{"compound": "hydroxylated bixbyite In2O3(111) surface with 3.4 bridging OH groups per nm²", "system": "surface In atom (bonded to 5 O; 1.5 Å below the adsorbate-free surface's top heavy atom) beside the adsorbed product of the step O-H* + GaMe3 → O-GaMe2* + CH4, surface coverage 0.56 nm⁻²", "method": "r2SCAN ΔSCF on r2SCAN+rVV10 geometries", "remark": "its lab check passed, but had no case like this; the product may have lower forms", "In 3d5/2 binding energy shift relative to the substrate peak [eV]": 0.51, "initial-state contribution to the substrate-referenced indium 3d5/2 binding-energy shift [eV]": 0.46, "final-state contribution to the In 3d5/2 core-level shift relative to the substrate peak [eV]": 0.05}